Simulation summary

Compound, System, Method, Remark, Optical transition level for charge +1 → 0 above EV of 4H-SiC [eV], Lattice relaxation energy following the vertical +1 → 0 transition [eV], Optical transition level for charge 0 → +1 above EV of 4H-SiC [eV], Lattice relaxation energy following the vertical 0 → +1 transition [eV], "Total mass-weighted displacement, +1/0 [amu^½ Å]"
Si on C's site near the interface of nitrided SiO2 on 4H-SiC(11-20), "2.1 Å into the 4H-SiC from interface 2, at a site bonded to 4 Si", HSE06, one site in one model; this method missed its lab check, 0.96, 0.68, -0.15, 0.43, 1.5